HCOOH* on Rh(211) at an EtCp precoverage of 1.7 nm⁻² (1.78 nm² cell) was studied in RPBE//rev-vdW-DF2 (remark: the same calculation in rev-vdW-DF2 missed its lab check on clean surfaces; the clean surface's cell may differ in width), where its coverage-induced change in adsorption energy from the clean surface (positive if weaker) equals 0.13 eV. A gadolinium substitutional on aluminum in YAl3N4 in Cm (an ordered alloy, on the 2a site with 4 N neighbours at a mean 1.96 Å) was studied in DD-RSH-CAM (remark: this charge state isn't settled), where its nearest-neighbour Gd–N distance, charge state +1 equals 2.23 Å, its magnitude of the Gd displacement from its lattice site for defect charge +1 equals 0.07 Å, its nearest-neighbour Gd–N distance, charge state 0 equals 2.24 Å and its magnitude of the Gd displacement from its lattice site for defect charge 0 equals 0.08 Å. Within r2SCAN meta-GGA, a freestanding [010]-oriented nanowire, 1.35 nm in diameter, of PtSi in Pnma (34 atoms per repeat, as Pt17Si17) is found to have a N_broken/N_bulk for bonds no longer than 2.9 Å in the ideal cut of 19 % and an undercoordinated atom fraction (as cut, before relaxation) of 56 %. Pt on Ge's site in diamond-cubic Ge in Fd-3m (at the measured lattice, charge 0, atom: Ge with 1 Pt at 2.39 Å and 3 Ge at 2.44 to 2.49 Å, 2.4 Å from the defect) was studied in HSE06 ΔSCF on r2SCAN geometries (remark: such values missed their lab check; the ground state's spin is unsure; one k-point can split like atoms by about 0.3 eV; less sure, as charge may have moved towards the hole), where its Ge 2p BE shift vs. pristine crystal equals -0.08 eV. C substituting for Si at the coincidence interface of C54 TiSi2(001) with Ta-terminated WC-type TaN(0001) (substituting for Si 0.3 Å from the interface plane, one solute atom per 1.38 nm², matched at 7:19 surface cells, rotated by 4.2°, TaN strained by -1.2% and -1.8%, with a the shortest axis and c the longest) was studied in r2SCAN meta-GGA (remark: not checked against measurements; an idealized interface, with no sites tried inside the TaN; the host has moments that may be an artifact), where its segregation energy from its most stable form, off the lattice sites beside an empty Si site, in bulk TiSi2 (negative if bound) equals -1.57 eV. A rhenium substitutional on aluminum in 2H-AlN (net spin 0 μB at charge +4 and 1 μB at charge +3) was studied in HSE06 hybrid DFT (remark: an unsure charge correction; such energies were too low in their lab check), where its vertical emission energy for radiative electron capture at charge state +4 equals 4.73 eV and its E_abs for hole photoemission to the valence band from q = +4 (vertical) equals 0.87 eV. Within RPBE on rescaled r2SCAN geometries, a freestanding [110]-oriented nanowire, 2.3 nm in diameter, of Au in Fm-3m (69 atoms per repeat, 300 K, current along the wire) (remark: not checked against measurements) is found to have a ballistic conductance at -0.2 eV relative to the Fermi level of 44.0 G₀, a ballistic conductance at -0.1 eV relative to the Fermi level of 46.0 G₀, a ballistic conductance at +0.1 eV relative to the Fermi level of 47.8 G₀ and a ballistic conductance at +0.2 eV relative to the Fermi level of 47.7 G₀. Nb5B6 in Cmmm ((010) top surface, current in that plane and perpendicular to [100], single crystal with fully diffuse surfaces, with the a axis shorter than b) was studied in r2SCAN + a Boltzmann size-effect model (remark: not checked against measurements; its bulk resistivity comes from a calculation that missed its lab check), where its line resistivity at 295 K (5 nm CD, aspect ratio 1) equals 43.4 micro-ohm cm, its line resistivity at 295 K (10 nm CD, aspect ratio 1) equals 28.5 micro-ohm cm and its line resistivity at 295 K (20 nm CD, aspect ratio 1) equals 20.8 micro-ohm cm. polar orthorhombic Hf0.5Zr0.5O2 (space group Pca2_1) with 6.25% of the cations replaced by Y and 6.25% by Ta ((001) film at -2% biaxial strain, one quasi-random Hf14Zr14Y2Ta2O64 cell, uniform polarization reversal with oxygen crossing the cation planes, through Pbcm) was studied in r2SCAN meta-GGA (remark: not checked against measurements), where its polarisation switching barrier equals 138.2 meV per formula unit, its relative energy of the reversed state (initial state = 0, dopants not redistributed) equals -0.1 meV per formula unit and its spontaneous polarisation along c, taken as half the switched charge equals 67.1 μC/cm². Within r2SCAN+rVV10, polar o-Hf0.5Zr0.5O2 with 3.12% of the cations replaced by Ba and 1.56% of the O sites left vacant as compensation ((001) film at +2% biaxial strain, one quasi-random Zr16Hf15BaO63 cell) is found to have an average bond length of Ba of 2.616 Å. Within r2SCAN+rVV10, a single Pb adatom on bare InP(110) (remark: this method missed its lab check on barriers) is found to have a lowest hopping diffusion barrier of 0.423 eV and a hopping diffusion barrier E_hop along the next-easiest direction after the easiest of 0.956 eV. Within rev-vdW-DF2, an ordered monolayer of the thiol C8H18S (R-SH → RS* + H*, R = octyl, H* on a surface anion) on bare hexagonal La2O3(0001) (4.99 molecules per nm², 2 per cell) (remark: this kind of calculation missed its lab check; such tilts were far too large; includes a rearrangement of the surface) is found to have an avg. tail tilt vs. surface normal of 17.5 °. SiH4 on Si-terminated NbSi2(10-12) with 9.1 Cl atoms per nm² preadsorbed (1.53 nm² cell) was studied in r2SCAN+rVV10//rev-vdW-DF2 (remark: the same calculation in rev-vdW-DF2 missed its lab check on clean surfaces; the surface itself rearranges; an adsorbed state may be short-lived; the layer has a lower arrangement that the search missed; the search may have missed a lower arrangement of the layer; may include a further rebuilding of the surface), where its adsorption energy, with more negative values meaning stronger binding equals -0.25 eV. Within RPBE//rev-vdW-DF2, adsorbed SiCl2OH on Si-terminated Mo5Si3(110) (remark: the same calculation in rev-vdW-DF2 missed its lab check) is found to have a formation energy ΔEf with respect to gaseous H2O, SiH4, HCl and H2 of -2.50 eV. the second intermediate in the aqueous cleavage of the Ge-Si bond of Ge(OH)-Si at a corner of a ten-atom cage cut from silicon and capped with H, as on a (111) face, with Si elsewhere (a cluster model of SiGe) by OH⁻ (3 further explicit waters, etchant at 1 mol/L, associative path; at this point: with the bond broken and a new group on the center) was studied in B3LYP-D4/C-PCM, where its d(Ge–Si) for the bond to the leaving group equals 3.039 Å. the gas-phase protolysis MoO2(acac)2 + H2O2 → MoO2(acac)(OOH) + Hacac (Hacac: acetylacetone (enol), acac: acetylacetonate) was studied in PW6B95-D3(BJ)//ωB97X-D3(BJ) (remark: the same calculation in ωB97M-V missed its lab check on activation energies; the saddle lies below the separated products), where its enthalpic barrier at 298 K from infinitely separated reactants along the singlet reaction path equals 1.8 kJ mol⁻¹. The band of the W-F stretch of F bonded to W (the 2nd highest in wavenumber of 3 such; one mode per cell) at the reacting site before the step O-WF5* + H2O → O-WF4(OH)* + HF (earlier: WF6 binds at O-H and loses F as HF) on amorphous InGaZnO4 with 6.9 OH per nm² (1.2 nm² cell) was studied in DFT (PBEsol) (remark: such values missed their lab check in r2SCAN+rVV10; one small patch, and a learned potential made the glass), where its harmonic normal-mode frequency equals 611 cm-1. B on Ru's site in amorphous Ru70Ta30 (mean over sites) was studied in RPBE on r2SCAN geometries (remark: the same calculation in r2SCAN missed its lab check; a learned potential made the glass; some hops differ from the host atom's; sites were chosen for an easy hop of the host's atom), where its Q − Q_self for the vacancy hop, with Ru as the self-diffusing atom (barrier difference less binding) equals -0.31 eV. An O atom (bonded to C, and to 2 W of the surface) of intact adsorbed RuCpEt(CO)2 on clean (110) surface of tungsten (coverage 0.88 per nm²) was studied in RPBE ΔSCF on r2SCAN+rVV10 geometries (remark: not checked against measurements), where its core-level O 1s binding-energy shift (relative to O bonded to C in gaseous RuCpEt(CO)2, after adding the adsorbate-free surface's work function) equals -2.43 eV. Within r2SCAN-D4//ωB97X-D3(BJ), the gas-phase protolysis WO(OH)F3 + H2O → WO(OH)2F2 + HF (remark: the same calculation in ωB97M-V missed its lab check on activation energies; the saddle lies below the separated products) is found to have an enthalpic barrier at 298 K from infinitely separated reactants along the singlet reaction path of -7.5 kJ mol⁻¹. Within r2SCAN+rVV10, the band of the bend of CH bonded to two C and Hf (the 6th highest in wavenumber of 6 such; 6 modes per cell) at the reacting site after the step O-H* + HfCp2Cl2 → O-Hf(C5H5)2Cl* + HCl on α-cristobalite SiO2(101) with 4.9 single silanols per nm² (1.6 nm² cell) (remark: such values missed their lab check in r2SCAN+rVV10; the product may have lower forms) is found to have a minimum harmonic wavenumber among the band's modes of 815 cm-1 and a harmonic wave number of the uppermost mode in the band of 865 cm-1. Within rev-vdW-DF2, the reaction Ni(Me-amd)2(g) + 3/5 Si2H6(g) → Ni(s) + 6/5 [CH3][N]1[SiH]2[N]([CH3])[C]12[CH3](g) + 4/5 C2H6(g) + 8/5 CH2NH(g) (Me-amd: N,N'-dimethylacetamidinate) (remark: this method missed its lab check, putting depositions too far uphill) is found to have an electronic energy change of the reaction, ΔE of 0.36 eV, a thermodynamic driving force as ΔG of reaction at 200 °C, each gas at 1 bar of -1.14 eV, a thermodynamic driving force as ΔG of reaction at 300 °C, each gas at 1 bar of -1.46 eV and a thermodynamic driving force as ΔG of reaction at 400 °C, each gas at 1 bar of -1.76 eV. Within r2SCAN+rVV10, the reaction Y-O + NH3 → Y-NH2 + H-O of one molecule with one Y-O bond in non-crystalline Y2O3 (at one 2.12 Å bond picked for a low transition state, with the attacked Y bonded to 5 O, and the leaving O to 4 Y at angles of 96°, 98° and 160° to the bond, at the transition state) (remark: a learned potential made the glass; other bonds change too; the attacked bond doesn't fully break) is found to have an imaginary frequency ν‡ with the rest of the glass network frozen of 692 cm-1, an Y–O distance (attacked atom to leaving atom) of 2.36 Å, an Y–N_mol distance at the attacked Y of 2.61 Å, a distance d(N–H) between the molecule's N and the H being transferred of 1.24 Å and a distance between the leaving O and the transferred H of 1.29 Å. Within DD-PBE0 on HSE06 geometries, a technetium substitutional on magnesium in rock-salt MgO (charge 0, spin 1/2, about D4h symmetry, nucleus: Tc with 6 O at 2.15 to 2.21 Å, part of the defect and with the most spin) is found to have a net spin within the atom's Voronoi cell of 0.842 electrons. a V_N–H pair near the Si3N4/GaN heterointerface on the polar faces (6.0 Å into the GaN from interface 2, the N face, (000-1), of GaN against Si3N4) was studied in r2SCAN meta-GGA (remark: one site in one model; one charge is only metastable; the same calculation in HSE06 missed its lab check), where its thermodynamic charge transition level ε(0/-1) referenced to the GaN valence band maximum equals 3.04 eV. Within ωB97M-V//r2SCAN+rVV10, the ligand transfer F* + Si(CH3)4 → CH3* + SiF(CH3)3, which hands CH3 to a top Li atom (originally bonded to 5 F) on LiF(100) surface (1.18 nm² cell) (remark: not checked against measurements) is found to have a pre-reaction adsorption energy, negative for a bound state of -0.31 eV, a reaction energy from the separated reactants to the separated products of 1.93 eV and a final-state energy before desorption, relative to the separated reactants of 2.61 eV. A Ga atom (bonded to 5 O; 3.58 Å from the defect) at interstitial H (charge +1; as a hydroxyl; nearest metals Ga at 2.5 Å, Ga at 2.6 Å, Ga at 2.6 Å, Ga at 2.7 Å and Ga at 3.3 Å) in amorphous oxide of Ga and Zn in the atomic ratio 5:1 was studied in HSE06 on r2SCAN geometries (remark: such values missed their lab check; a learned potential made the glass; includes a lasting rearrangement of the glass), where its nuclear quadrupole coupling constant C_Q of ⁷¹Ga equals 15.3 MHz. interstitially dissolved boron just under the stepped (211) face of iridium (1.4 B atoms/nm², most stable site up to 2.15 Å deep) was studied in rev-vdW-DF2, where its B height above the topmost atoms of the clean surface equals -2.20 Å, its distance between B and the closest Ir atom equals 1.99 Å and its Bader charge on B equals 0.59 e. An In atom (with a share of the trapped electrons; neighbours O at 2.17, 2.20 and 2.36 Å; nearest metal Zn at 2.91 Å; 2.06 Å from the defect) at an O vacancy holding one H (charge -1; as H on metal; the missing O was bonded to 2 In and 2 Zn; nearest metals Zn at 1.7 Å, Zn at 2.0 Å, In at 2.1 Å, In at 2.1 Å and In at 3.1 Å) in a-InGaZnO (In:Ga:Zn = 1:1:2) was studied in LAK on r2SCAN geometries (remark: such values missed their lab check, which had only other elements; a learned potential made the glass; it may ionize in a larger cell; metals trap two of the electrons, and in HSE06 such forms are almost never as stable as charge +1), where its ¹¹⁵In quadrupole coupling C_Q (eQV_zz/h) equals -337 MHz and its asymmetry parameter of the nuclear quadrupole interaction equals 0.48. Within ωB97M-V/C-PCM//B3LYP-D4, the Ti-O hydrolysis step in acidic wet etching of TiO2 (modeled by the Ti(OH)2F-OTi(OH)3 cluster) with aqueous H3O⁺ (3 further explicit waters, etchant at 1 mol/L, hydrolysis) (remark: this method missed its lab check; includes the metal's uptake of water; the metal may hold too few waters; forms with a further bridge, which can be much lower, were left out) is found to have a Gibbs free energy of association of the separated reactants into the reactant complex at 25 °C of -45.2 kJ mol⁻¹, a relative Gibbs free energy of the Ti–O cleavage TS at 25 °C (separated reactants = 0) of 13.2 kJ mol⁻¹ and a free energy of the product complex with respect to the isolated reactants at 25 °C of -0.7 kJ mol⁻¹. An In atom (bonded to 5 O; 2.63 Å from the defect) at interstitial H (charge +1; as a hydroxyl; nearest metals Zn at 2.3 Å, In at 2.4 Å, In at 2.4 Å, In at 2.6 Å and In at 3.7 Å) in amorphous oxide of In and Zn in the atomic ratio 5:1 was studied in HSE06 on r2SCAN geometries (remark: such values missed their lab check, which had only other elements; a learned potential made the glass), where its ¹¹⁵In quadrupole coupling C_Q (eQV_zz/h) equals 180 MHz. An O atom (bonded to 4 In; 3.08 Å from the defect) at an O vacancy (charge 0; the missing O was bonded to 3 In and 1 Ga; nearest metals In at 1.9 Å, In at 2.1 Å, In at 2.4 Å, Ga at 2.4 Å and Ga at 3.7 Å) in a-InGaZnO (In:Ga:Zn = 3:2:1) was studied in r2SCAN meta-GGA (remark: such values missed their lab check; a learned potential made the glass; it may ionize in a larger cell), where its ¹⁷O C_Q equals -1.76 MHz and its asymmetry parameter of the nuclear quadrupole interaction equals 0.37.